DFT results

| crystal | space group | system | functional | remark | result |
|---|---|---|---|---|---|
| KNa4Ca4V4O16F | I-4, No. 82 | - | r²SCAN, Reuss's bound at 300 K | - | Reuss bulk modulus at 300 K by r2SCAN 57.9 GPa |
| TlCuHfTe3 | Pnma, No. 62 | - | r²SCAN's bands fitted to HSE06's (with spin-orbit coupling) | - | band gap of the bands used, in HSE06 with spin-orbit coupling 0.51 eV |
| SnGeTe2 | R3m | - | strained cells' levels (r²SCAN, without spin-orbit coupling) | - | electrons' deformation potential 2.5 eV |
| Se2S | C2, No. 5 | temperature: 900, bands: hse06, carriers: electrons, doping: 19 | phonons at Γ and the response to a field (r²SCAN) | - | static permittivity, as AMSET was given it 6.9; polar phonon's effective energy 19 meV |
| Gd2Fe3Ni7 | R3m, No. 160 | - | r²SCAN | - | net magnetic moment 0.2 μB per atom |
| SrTb2S4 | Pnma, No. 62 | - | r²SCAN+rVV10 with independent particles and HSE06's gap | - | spread of the onset of absorption between polarisations 0.33 eV; electronic permittivity by independent particles 5.58; limiting solar efficiency of a film 500 nm thick 2.5 %; absorption coefficient at 589 nm 0.00 per μm |
| Hf4IrPt3Sn4 (100) | P-43m, No. 215 | - | r²SCAN | - | work function 4.2 eV |
| PbTi3O7 | C2/c, No. 15 | - | r²SCAN | - | theoretical least direct gap 2.48 eV; theoretical band gap with spin-orbit coupling 2.39 eV |
| BaSnTe2 (0001) | R-3m, No. 166 | - | r²SCAN | - | surface energy 0.2 J/m² |
| V2P3 | C2/m, No. 12 | - | r²SCAN | - | density 4.89 g/cm³; energy above competing phases 41 meV/atom; cohesive energy 4.62 eV/atom; states at Fermi level 0.25 per eV per atom |
| GaSCl | P2_13, No. 198 | - | r²SCAN | - | formation energy -1.0 eV per atom |
| Rb3Cu5Se5 | C2221 | (100) surface | PBEsol | - | surface energy 0.2 J/m² |
| orthorhombic GeS | - | - | r²SCAN+rVV10 | - | shear modulus 33 GPa; Young's modulus 77 GPa |
| Tb3O4F | C2/m | - | r²SCAN | - | formation energy -4.0 eV per atom |
| Hf2Zr2Ta2O13 | C2/m | - | r²SCAN | - | net magnetic moment 0.0 μB per atom |
| KZnGa3P4 | P3m1 | - | r²SCAN | - | formation energy -0.5 eV per atom |
| Ag2ZnI4 (103) | I-4, No. 82 | - | r²SCAN | - | surface energy 0.2 J/m² |
| chrisstanleyite (Ag2Pd3Se4) | - | temperature: 300 | r²SCAN | - | share of the heat-carrying phonons' scattering that is by four-phonon collisions at 300 K by the Boltzmann equation in r2SCAN 13.3 %; free path beyond which half of the heat is carried at 300 K by the Boltzmann equation in r2SCAN 29.5 nm |
| LiLuIr2Sn2 | P6_3/mmc, No. 194 | - | PBEsol | - | volume 18 Å³ per atom |
| CaLuCuZn3As4 | P3m1, No. 156 | temperature: 900, bands: hse06, carriers: electrons, doping: 19 | strained cells' stresses (r²SCAN) | - | longitudinal modulus, as AMSET was given it 124 GPa |
| GdScWO6 | P2_1/c, No. 14 | - | a learned potential, on a structure that the potential relaxed and DFT didn't | - | volume by a learned potential, on a structure that it relaxed and DFT didn't 12.20 Å³ per atom; formation energy by a learned potential, on a structure that it relaxed and DFT didn't -3.198 eV per atom; energy above rivals by a learned potential, on a structure that it relaxed and DFT didn't 56 meV per atom |
| Hg2W3MoSe6S2 | R-3m, No. 166 | - | r²SCAN+rVV10 | - | theoretical band gap 0.5 eV |
| CdBr | P6_3/mmc, No. 194 | - | HSE06+D3 | - | theoretical band gap 2.3 eV |
| Ba2Ge3O8 (01-12) | P-3, No. 147 | - | r²SCAN | - | surface energy 0.7 J/m² |
| InGa2Ta3N8 | R-3m, No. 166 | - | r²SCANh | - | volume 12 Å³ per atom |
| W2Si3O12 | P1, No. 1 | - | r²SCAN | - | formation energy -2.7 eV per atom |
| Zn5Ga3Al3 | R3m, No. 160 | - | r²SCAN | - | density 5.93 g/cm³; energy above competing phases 63 meV/atom; cohesive energy 2.36 eV/atom; states at Fermi level 0.33 per eV per atom |
| CaNi5O10 | C2/m, No. 12 | - | r²SCAN | - | formation energy -1.3 eV per atom |
| r-BN | R3m, No. 160 | carriers: holes | a model fitted to full electron-phonon transport (PBEsol, on bands fitted to HSE06's) | not converged | best power factor with holes, as a mean over directions, by a model fitted to full matrix elements 160 μW/(cm K²) |
| SrCa3Sn4O12 | Pm | - | HSE06 | - | theoretical least direct gap 4.10 eV |
| TiMoSb3 | P-4c2, No. 116 | - | Meep, on r²SCAN | - | contrast of the mask's dense lines 91.2 %; mask's difference in best focus between two pitches 11.5 nm |
| MnInAlS4 | I-4, No. 82 | - | r²SCAN | - | bulk modulus 39 GPa |